| Crystal | Space group | Case | Method | Remark | Result |
|---|---|---|---|---|---|
| additional lanthanum atom in the amorphous Ta2O5 matrix | - | +3 charge state, Fermi level at the middle of the gap, averaged over supercells using the most stable site in each | r²SCAN+rVV10 on r²SCAN geometries | not checked against measurements; a learned potential made the glass; the glass settled further in some cells | dissolution energy relative to bulk La -8.00 eV; solution energy relative to an isolated La atom -12.22 eV |
| hydrogenated amorphous SiC with 42 atomic percent hydrogen (simulated as Si40C44H60) | - | one Cl2 molecule, most stable site in a single supercell, center 2.67 Å from the nearest unperturbed host atom, shortest guest–host distance d(Cl–H) = 2.07 Å | r²SCAN+rVV10 | not checked against measurements; the glass is a bond-switching model; for the intact gas, which may also react with the glass | incorporation energy E_inc (free-gas reference, negative means bound) -0.50 eV; zero-point energy correction to the solution energy 0.02 eV |
| OSG network (SiCOH) of composition Si27C18O45H54 with 1.5 silicon atoms per CH3 group | - | one Kr atom, most stable site in a single supercell, center 3.12 Å from the nearest unperturbed host atom, shortest guest–host distance d(Kr–H) = 3.15 Å | rev-vdW-DF2 on r²SCAN+rVV10 geometries | not checked against measurements; the glass is a bond-switching model | incorporation energy E_inc (free-gas reference, negative means bound) -0.24 eV |
| cubic HfN | Fm-3m, No. 225 | ruthenium at the hafnium position | optB86b-vdW on r²SCAN geometries | not checked against measurements | Ru impurity formation energy, referenced to bulk Ru and bulk Hf 4.46 eV |